First-principles data

NbLaCa2O6 (R3) by r2SCAN shifted to the HSE06 gap -> refractive index at 589 nm (across c) 2.05, refractive index at 589 nm (along c) 1.99
Ca4MgPt (F-43m) by r²SCAN -> reflectance (450 nm) 55 %, reflectance (550 nm) 67 %, reflectance (633 nm) 70 %, reflectance (650 nm) 71 %
NbMnO4 (I-4m2) by r2SCAN+U -> colour CIELAB (L*) 47, colour CIELAB (a*) 3, colour CIELAB (b*) -11, colour CIELAB (C*) 11
CeEuOS2 (P4/nmm), 151Eu Mössbauer spectrum by r²SCAN -> isomer shift against EuF3 (Eu) -5.7 mm/s, quadrupole coupling (Eu) 11.23 mm/s, field gradient Vzz (Eu) 8.93 ×10²¹ V/m², field gradient's asymmetry (Eu) 0.00
YGa2 (P6/mmm) by r²SCAN -> bulk modulus 82 GPa
Sc5RhGa4 (P4/mmm) by r²SCAN -> permittivity at 633 nm (ε1) -1.9, permittivity at 633 nm (ε2) 24
InY2CaO (P4/mmm) by r²SCAN -> resistivity times mean free path along worst axis 37.9 ×10⁻¹⁶ Ω m²
ScTi3 (P63/mmc) by r²SCAN -> shear modulus 44.9 GPa, Young's modulus 115 GPa, Poisson ratio 0.28, density 4.15 g/cm³, hydrostatic bulk modulus 87.6 GPa, universal anisotropy index 0.05
GaLa5Se8 (I-4) by r2SCAN+rVV10 -> mean Bader charge (La) 1.82 e, mean Bader charge (Ga) 0.54 e, mean Bader charge (Se) -1.21 e
K2HgS2O8 (R-3m) by r2SCAN shifted to the HSE06 gap -> onset of direct absorption at 1 per μm 3.87 eV, theoretical onset above band gap 0.56 eV, onset of direct absorption at 10 per μm 5.11 eV, direct absorption at 589 nm 0.00 per μm, efficiency of an ideal solar cell 0.5 μm thick by direct absorption 0.2 %
dolomite-type CaSnB2O6 by r²SCAN -> field gradient Vzz (B) 2.76 ×10²¹ V/m², field gradient's asymmetry (B) 0.00, quadrupole coupling size (B) 2.71 MHz, highest NQR line (B) 1.36 MHz, field gradient Vzz (O) -7.50 ×10²¹ V/m², field gradient's asymmetry (O) 1
RbKMg2Bi2 (P4mm) by r2SCAN+rVV10 shifted to the HSE06 gap -> refractive index at 589 nm (across c) 3.60, refractive index at 589 nm (along c) 3.49
Cu3SiSeS3 (Cm) by r²SCAN -> energy of formation -0.49 eV per atom
Cu3Mn(SeO3)4 (P-1) by r2SCAN+U -> bulk over shear modulus 1.66, longitudinal sound speed 4.70 km/s, transverse sound speed 2.72 km/s, mean sound speed 3.02 km/s, Debye temperature 394 K, minimum lattice thermal conductivity 1.1 W/(m K)
Al3Mn (I4/mmm) by r²SCAN -> shear modulus 64.9 GPa, Young's modulus 158 GPa, Poisson ratio 0.22, density 3.85 g/cm³, hydrostatic bulk modulus 92.3 GPa, universal anisotropy index 0.53 [measured: Al3Mn (phase not stated): density 3.896 g/cm³ (X-ray)]
PdY2S (Cmcm) by r²SCAN -> states at the Fermi level per eV per atom of its element (Y 4d) 0.67, states at the Fermi level per eV per atom of its element (Pd 4d) 0.13, states at the Fermi level per eV per atom of its element (S 3p) 0.059
Nb2Ge (I4/mcm) by r²SCAN -> theoretical band gap 0.00 eV [measured: Nb2Ge (phase not stated): band gap 0 eV (a metal, no gap)]
Y4As2PSe (P2/m) by r²SCAN -> shear modulus 58.9 GPa, Young's modulus 144 GPa, Poisson ratio 0.22, density 5.32 g/cm³, hydrostatic bulk modulus 85.0 GPa, universal anisotropy index 0.52
W3Mo (Cmcm) by r²SCAN -> colour CIELAB (L*) 79, colour CIELAB (a*) -1, colour CIELAB (b*) 2, colour CIELAB (C*) 2
InSr11Sb9 (Iba2) by r2SCAN+rVV10 -> electron density of states mass 3.2 m_e, effective density of conduction states at 300 K 1.4e+20 per cm³, distance to the next conduction band 0.00 eV, hole mass 0.42 m_e, hole density of states mass 0.52 m_e, effective density of valence states at 300 K 9.4e+18 per cm³
BePbF4 (Pnma) by r2SCAN+rVV10 -> electron mass within layers 0.79 m_e, electron density of states mass 1.3 m_e, effective density of conduction states at 300 K 3.5e+19 per cm³, distance to the next conduction band 0.00 eV, hole mass 3.9 m_e, hole mass within layers 4.4 m_e
CuCo2Y3 (P4/mmm) by r²SCAN -> elastic constant (C11) 140 GPa, elastic constant (C12) 37.0 GPa, elastic constant (C13) 45.6 GPa, elastic constant (C33) 132 GPa, elastic constant (C44) 39.3 GPa, elastic constant (C66) 39.7 GPa
PdMg5Y (Cmcm) by r²SCAN -> colour CIELAB (L*) 88, colour CIELAB (a*) 0.00, colour CIELAB (b*) 1, colour CIELAB (C*) 1
ZnNaKP2O7 (P21/c) by r2SCAN shifted to the HSE06 gap -> refractive index at long wavelengths 1.54, electronic permittivity 2.36, refractive index at 589 nm 1.55, birefringence at long wavelengths 0.009, birefringence at 589 nm 0.009, Abbe number 77